Calculated properties

When an isolated Bi adatom at the A-type step (square microfacet) of Os(0001) is calculated with transition-state theory on PBEsol with r2SCAN+rVV10's prefactor (remark: the same calculation in r2SCAN+rVV10 missed its lab check on barriers), the Γ_hop per path on the terrace at 25 °C is 2.4e+09 s⁻¹, the Γ_hop per path on the terrace at 100 °C is 8.3e+09 s⁻¹ and the Γ_hop per path on the terrace at 250 °C is 3.5e+10 s⁻¹.

We ran r2SCAN+rVV10 on the etch step (*Ge)2(*GeH)Ge(NH2) + H2O(g) → (*Ge)2Ge(NH2)(OH) + *GeH2 (H2O breaking the Ge-Ge dimer bond) on germanium (100) surface in the 2×1 reconstruction with one hydrogen atom at each end of every dimer (cell area 1.28 nm²) (remark: this method missed its lab check on barriers) and found that its Ea (from the adsorbed state) is 1.27 eV, its transition-state energy relative to the separated reactants is 0.82 eV and its backward activation energy Ea,b is 0.97 eV.

When surface reaction SiH3CH3* → CH3* + SiH3* over Si-terminated tetragonal MoSi2(112) pre-covered by 6.5 Br atoms per square nanometre (supercell area of 1.24 nm²) is calculated with harmonic transition-state theory on r2SCAN+rVV10//rev-vdW-DF2 (remark: the same calculation in rev-vdW-DF2 missed its lab check on clean surfaces' barriers; the surface itself rearranges; the layer has a lower arrangement that the search missed; the layer rearranges into a higher form than its reference, and a lower one may exist), the log10 kf(200 °C) in s⁻¹ is -15.2, the log10 kf(300 °C) in s⁻¹ is -10.7 and the log10 kf(400 °C) in s⁻¹ is -7.6.

When the band of the Si-H stretch of SiH bonded to three Si (one mode per cell) beside the reacting site before the step SbH3(g) → SbH2* + H* (at two bonded surface atoms (bare Si and bare Si)) on otherwise H-covered Si(110) (1.3 nm² cell) is calculated with PBEsol, the ν̃_harm is 2091 cm⁻¹.